Simulation summary

A Cl atom (bonded to Si, and to Ta of the surface; one of 3 alike) of intact adsorbed SiHCl3 on bare, distorted (100) surface of cubic TaN (adsorption density 0.65 nm⁻²) was studied in r2SCAN+rVV10 (remark: the thin slab distorts; the surface is metastable, as it has a lower form; partly dissociated, with a bond stretched by over 18%; at best metastable, as a reacted form is lower), where its chlorine–silicon bond length equals 2.41 Å, its Cl–Ta bond length to the surface equals 2.52 Å and its height relative to the topmost heavy atom of the surface before adsorption equals 1.9 Å.
A Cl atom (bonded to Si; one of 3 alike) of intact adsorbed SiCl4 on amorphous HfO2 bearing 6.7 fluorine atoms per square nanometer (adsorption density 0.84 nm⁻²) was studied in r2SCAN+rVV10 (remark: one small patch, and a learned potential made the glass; the surface is metastable, as it has a lower form; at best metastable, as a reacted form is lower), where its chlorine–silicon bond length equals 2.01 Å and its height relative to the topmost heavy atom of the surface before adsorption equals 2.0 Å.
A Cl atom (bonded to Si of the surface) of reacted ClF3 (split into Cl (on Si) and 3 × F (on Si)) on Cl:Si0.5Ge0.5(100)-(2×1) with both atoms of every dimer singly Cl-terminated (adsorption density 0.82 nm⁻²) was studied in r2SCAN+rVV10 (remark: one random arrangement of the alloy; other products may be lower), where its Cl–Si bond length to the surface equals 2.02 Å and its height relative to the topmost heavy atom of the surface before adsorption equals 0.6 Å.
A Cl atom (bonded to Si of the surface) of the adsorbed product of the step HfCl4 → HfCl3* + Cl* on bare α-quartz SiO2(0001), closed by siloxane bridges (coverage 0.70 per nm²) was studied in r2SCAN+rVV10 (remark: the product may have lower forms), where its Cl–Si bond length to the surface equals 2.03 Å and its height relative to the topmost heavy atom of the surface before adsorption equals 0.7 Å.
A Cl atom (bonded to Si, and to Ti of the surface; one of 2 alike) of intact adsorbed SiHCl3 on bare, unpassivated (101) surface of the anatase polymorph of TiO2 (adsorption density 0.86 nm⁻²) was studied in r2SCAN+rVV10 (remark: at best metastable, as a reacted form is lower), where its chlorine–silicon bond length equals 2.05 Å, its Cl–Ti bond length to the surface equals 2.97 Å and its height relative to the topmost heavy atom of the surface before adsorption equals 1.9 Å.
A Cl atom (in Cl2HSi; bonded to Si) of reacted SiHCl3 (split into Cl2HSi (on Ga and O) and Cl (on Ga)) on bare β-Ga2O3 (010) surface (adsorption density 0.73 nm⁻²) was studied in r2SCAN+rVV10 (remark: the surface is metastable, as it has a lower form; other products may be lower), where its chlorine–silicon bond length equals 2.03 Å and its height relative to the topmost heavy atom of the surface before adsorption equals 2.3 Å.